r2SCAN+rVV10 gives As4BeMgSn2 in I-4, no. 82 an elongation of the equilibrium morphology of 1.087, a flatness of the Wulff polyhedron of 1, a Wulff area ratio A_{hkl}/A_total for the dominant form of 34 %, an average surface energy of the equilibrium crystal shape of 0.87 J m-2, an energy of formation of a 5 nm nanocrystal of -0.137 eV per atom and a sphericity of the Wulff shape of 0.96.
r2SCAN+rVV10 gives Zr3SnC in Cmcm an elongation of the equilibrium morphology of 1.01, a flatness of the Wulff polyhedron of 1.152, a Wulff area ratio A_{hkl}/A_total for the dominant form of 31 %, an average surface energy of the equilibrium crystal shape of 2.01 J m-2, an energy of formation of a 5 nm nanocrystal of -0.516 eV per atom and a sphericity of the Wulff shape of 0.93.
r2SCAN+U predicts that beta-NiO4U has an elongation of the equilibrium morphology of 1.09, a flatness of the Wulff polyhedron of 1.344, a Wulff area ratio A_{hkl}/A_total for the dominant form of 39 %, an average surface energy of the equilibrium crystal shape of 0.87 J m-2, an energy of formation of a 5 nm nanocrystal of -2.569 eV per atom and a sphericity of the Wulff shape of 0.91.
r2SCAN+rVV10 predicts that LiGd2S3 in C2/c has an elongation of the equilibrium morphology of 1.002, a flatness of the Wulff polyhedron of 1.05, an average surface energy of the equilibrium crystal shape of 0.76 J m-2, an energy of formation of a 5 nm nanocrystal of -2.023 eV per atom and a sphericity of the Wulff shape of 0.84.
r2SCAN+rVV10 predicts that BBr5Y4 in C2/m, no. 12 has an elongation of the equilibrium morphology of 2.29, a flatness of the Wulff polyhedron of 1.305, a Wulff area ratio A_{hkl}/A_total for the dominant form of 44 %, an average surface energy of the equilibrium crystal shape of 0.37 J m-2, an energy of formation of a 5 nm nanocrystal of -1.554 eV per atom and a sphericity of the Wulff shape of 0.79.
r2SCAN+rVV10 gives BGd in Cmcm, no. 63 an elongation of the equilibrium morphology of 1.07, a flatness of the Wulff polyhedron of 1.63, a Wulff area ratio A_{hkl}/A_total for the dominant form of 29 %, an average surface energy of the equilibrium crystal shape of 1.35 J m-2, an energy of formation of a 5 nm nanocrystal of -0.225 eV per atom and a sphericity of the Wulff shape of 0.91.
r2SCAN+rVV10 gives Ag3La2Mg5 in Cmc21, no. 36 an elongation of the equilibrium morphology of 1.03, a flatness of the Wulff polyhedron of 1.03, a Wulff area ratio A_{hkl}/A_total for the dominant form of 24 %, an average surface energy of the equilibrium crystal shape of 1.006 J m-2, an energy of formation of a 5 nm nanocrystal of 0.009 eV per atom and a sphericity of the Wulff shape of 0.97.
DFT-r2SCAN predicts that Li5Sn2 in R-3m, no. 166 has an elongation of the equilibrium morphology of 1, a flatness of the Wulff polyhedron of 1.09, a Wulff area ratio A_{hkl}/A_total for the dominant form of 40 %, an average surface energy of the equilibrium crystal shape of 0.611 J m-2, an energy of formation of a 5 nm nanocrystal of -0.347 eV per atom and a sphericity of the Wulff shape of 0.93.
DFT-r2SCAN predicts that ordered Mg0.5Cd0.5GeAs2 in I-4, no. 82 has an elongation of the equilibrium morphology of 1, a flatness of the Wulff polyhedron of 1.04, a Wulff area ratio A_{hkl}/A_total for the dominant form of 39 %, an average surface energy of the equilibrium crystal shape of 0.66 J m-2, an energy of formation of a 5 nm nanocrystal of -0.126 eV per atom and a sphericity of the Wulff shape of 0.95.
r2SCAN+rVV10 gives Hg3TeSe2 in Cc an elongation of the equilibrium morphology of 1.04, a flatness of the Wulff polyhedron of 1.014, a Wulff area ratio A_{hkl}/A_total for the dominant form of 29 %, an average surface energy of the equilibrium crystal shape of 0.29 J m-2, an energy of formation of a 5 nm nanocrystal of -0.129 eV per atom and a sphericity of the Wulff shape of 0.91.
DFT-r2SCAN predicts that GdNiRh in Imma, no. 74 has an elongation of the equilibrium morphology of 1, a flatness of the Wulff polyhedron of 1.04, a Wulff area ratio A_{hkl}/A_total for the dominant form of 22 %, an average surface energy of the equilibrium crystal shape of 1.651 J m-2, an energy of formation of a 5 nm nanocrystal of -0.357 eV per atom and a sphericity of the Wulff shape of 0.97.
DFT-r2SCAN predicts that pyrochlore Mn2O7Tl2 has an elongation of the equilibrium morphology of 1, a flatness of the Wulff polyhedron of 1, an average surface energy of the equilibrium crystal shape of 1.186 J m-2, an energy of formation of a 5 nm nanocrystal of -1.371 eV per atom and a sphericity of the Wulff shape of 0.97.
DFT-r2SCAN predicts that Ba2HfO4 in I4/mmm, no. 139 has an elongation of the equilibrium morphology of 1, a flatness of the Wulff polyhedron of 1.598, a Wulff area ratio A_{hkl}/A_total for the dominant form of 44 %, an average surface energy of the equilibrium crystal shape of 0.85 J m-2, an energy of formation of a 5 nm nanocrystal of -3.298 eV per atom and a sphericity of the Wulff shape of 0.86.
DFT-r2SCAN predicts that MnZnSb in P21/m has an elongation of the equilibrium morphology of 1.06, a flatness of the Wulff polyhedron of 1.38, a Wulff area ratio A_{hkl}/A_total for the dominant form of 40 %, an average surface energy of the equilibrium crystal shape of 0.648 J m-2, an energy of formation of a 5 nm nanocrystal of -0.023 eV per atom and a sphericity of the Wulff shape of 0.89.
DFT-r2SCAN gives NiAs-type ScTe in P63/mmc an elongation of the equilibrium morphology of 1.19, a flatness of the Wulff polyhedron of 1, a Wulff area ratio A_{hkl}/A_total for the dominant form of 47 %, an average surface energy of the equilibrium crystal shape of 0.69 J m-2, an energy of formation of a 5 nm nanocrystal of -1.200 eV per atom and a sphericity of the Wulff shape of 0.93.
DFT-r2SCAN gives C54 Ge2Ti in Fddd, no. 70 an elongation of the equilibrium morphology of 1.19, a flatness of the Wulff polyhedron of 1.05, a Wulff area ratio A_{hkl}/A_total for the dominant form of 52.5 %, an average surface energy of the equilibrium crystal shape of 1.34 J m-2, an energy of formation of a 5 nm nanocrystal of -0.226 eV per atom and a sphericity of the Wulff shape of 0.95.
r2SCAN+rVV10 predicts that Sc11Ir4In9 in Cmmm has an elongation of the equilibrium morphology of 1, a flatness of the Wulff polyhedron of 1.02, a Wulff area ratio A_{hkl}/A_total for the dominant form of 31 %, an average surface energy of the equilibrium crystal shape of 1.51 J m-2, an energy of formation of a 5 nm nanocrystal of -0.516 eV per atom and a sphericity of the Wulff shape of 0.95.
r2SCAN+rVV10 predicts that Pb3Sn in P-4m2, no. 115 (remark: with most of the surface rearranged) has an elongation of the equilibrium morphology of 1, a flatness of the Wulff polyhedron of 1.18, a Wulff area ratio A_{hkl}/A_total for the dominant form of 69 %, an average surface energy of the equilibrium crystal shape of 0.35 J m-2, an energy of formation of a 5 nm nanocrystal of 0.318 eV per atom and a sphericity of the Wulff shape of 0.92.
DFT-r2SCAN predicts that LaO4U in R-3m, no. 166 has an elongation of the equilibrium morphology of 1.68, a flatness of the Wulff polyhedron of 1, a Wulff area ratio A_{hkl}/A_total for the dominant form of 93 %, an average surface energy of the equilibrium crystal shape of 0.731 J m-2 and an energy of formation of a 5 nm nanocrystal of -3.656 eV per atom.
r2SCAN+rVV10 gives Ba4O6Pt in R-3c, no. 167 an elongation of the equilibrium morphology of 1.3, a flatness of the Wulff polyhedron of 1, a Wulff area ratio A_{hkl}/A_total for the dominant form of 47 %, an average surface energy of the equilibrium crystal shape of 0.99 J m-2, an energy of formation of a 5 nm nanocrystal of -2.300 eV per atom and a sphericity of the Wulff shape of 0.93.
r2SCAN+rVV10 gives LiHg12 in Im-3 an elongation of the equilibrium morphology of 1, a flatness of the Wulff polyhedron of 1, a Wulff area ratio A_{hkl}/A_total for the dominant form of 36 %, an average surface energy of the equilibrium crystal shape of 0.48 J m-2, an energy of formation of a 5 nm nanocrystal of 0.020 eV per atom and a sphericity of the Wulff shape of 0.98.
DFT-r2SCAN predicts that thoreaulite (O6SnTa2) has an elongation of the equilibrium morphology of 1.04, a flatness of the Wulff polyhedron of 1.63, a Wulff area ratio A_{hkl}/A_total for the dominant form of 42 %, an average surface energy of the equilibrium crystal shape of 0.70 J m-2, an energy of formation of a 5 nm nanocrystal of -2.665 eV per atom and a sphericity of the Wulff shape of 0.861.
DFT-r2SCAN gives La2RhSi3 in P6/mmm, no. 191 an elongation of the equilibrium morphology of 1, a flatness of the Wulff polyhedron of 1.059, a Wulff area ratio A_{hkl}/A_total for the dominant form of 87 %, an average surface energy of the equilibrium crystal shape of 1.20 J m-2, an energy of formation of a 5 nm nanocrystal of -0.776 eV per atom and a sphericity of the Wulff shape of 0.92.
r2SCAN+rVV10 predicts that Cu2Ga3Sr in Cmcm, no. 63 has an elongation of the equilibrium morphology of 1.05, a flatness of the Wulff polyhedron of 1.03, a Wulff area ratio A_{hkl}/A_total for the dominant form of 19 %, an average surface energy of the equilibrium crystal shape of 1.203 J m-2, an energy of formation of a 5 nm nanocrystal of -0.213 eV per atom and a sphericity of the Wulff shape of 0.97.